Computed values

[PBEsol] sulfur substituting for nickel at the Σ7 (321)[-111] symmetric tilt grain boundary in CsCl-type NiAl, one solute atom per 0.92 nm² (remark: not checked against measurements): segregation energy from a substitutional site in bulk NiAl (negative if bound) (most stable site) = -1.44 eV